Calculated properties

PBEsol gives the (010) surface of Al3PAsSb (space group Cm) (4.1 Å film) a mean nearest-neighbour (NN) spacing of 2.378 Å, a distance between the top and bottom atomic planes of the slab of 3.070 Å and a minimum distance between any two atoms of 2.296 Å. PBE predicts that Fe1 Ge2 La1 Mn1 (100) (space group I-4m2, tetragonal) (6.2 Å thick) has a mean nearest-neighbour (NN) spacing of 2.516 Å, a distance between the top and bottom atomic planes of the slab of 4.220 Å and a minimum distance between any two atoms of 2.314 Å. PBEsol predicts that C1 N2 Zr3 (10-10) (space group P-3m1, trigonal) (11.3 Å thick) has a mean nearest-neighbour (NN) spacing of 2.178 Å, a distance between the top and bottom atomic planes of the slab of 9.937 Å and a minimum distance between any two atoms of 2.024 Å. PBEsol predicts that the (001) surface of ZnBi (space group Pbca) (8.3 Å film) has a mean nearest-neighbour (NN) spacing of 2.618 Å, a distance between the top and bottom atomic planes of the slab of 6.244 Å and a minimum distance between any two atoms of 2.522 Å. rev-vdW-DF2 predicts that a sheet of alpha-SnSe (space group Pnma) (2 layers) has a mean nearest-neighbour (NN) spacing of 2.746 Å, a thickness between the outermost atoms of 8.742 Å and an average layer-to-layer distance of 5.816 Å. PBEsol predicts that ullmannite-type NiSbSe (001) (12.1 Å thick) has a mean nearest-neighbour (NN) spacing of 2.433 Å, a distance between the top and bottom atomic planes of the slab of 10.62 Å and a minimum distance between any two atoms of 2.379 Å. rev-vdW-DF2 predicts that a sheet of ordered Sn0.5Ge0.5Se (space group Pmc21, orthorhombic) (2 monolayers) has a mean nearest-neighbour (NN) spacing of 2.634 Å, a thickness between the outermost atoms of 8.451 Å and an average layer-to-layer distance of 5.629 Å. PBEsol gives a (0001) film of silicon nitride (Si3N4) (~7 Å thick, outermost N replaced by Sb) a mean nearest-neighbour (NN) spacing of 1.794 Å, a thickness between the outermost atoms of 8.592 Å and a substituent–host nearest-neighbor distance in the film of 2.906 Å. PBE+D3(BJ) gives a sheet of 3R-TaS2 (space group R3m) (3 layers) a mean nearest-neighbour (NN) spacing of 2.468 Å, a thickness between the outermost atoms of 15.08 Å and an average layer-to-layer distance of 5.972 Å. PBE gives fluorite-type cobalt disilicide (111) (space group Fm-3m, cubic) (15.5 Å thick) a mean nearest-neighbour (NN) spacing of 2.314 Å, a distance between the top and bottom atomic planes of the slab of 13.75 Å and a minimum distance between any two atoms of 2.292 Å. PBEsol predicts that C2 Nb1 V1 (11-20) (space group P-6m2, hexagonal) (7.6 Å thick) has a mean nearest-neighbour (NN) spacing of 1.954 Å, a distance between the top and bottom atomic planes of the slab of 6.105 Å and a minimum distance between any two atoms of 1.497 Å. PBEsol predicts that the (010) surface of Ti2PtNiSi2 (space group P21/m) (5.6 Å film) has a mean nearest-neighbour (NN) spacing of 2.377 Å, a distance between the top and bottom atomic planes of the slab of 4.011 Å and a minimum distance between any two atoms of 2.163 Å.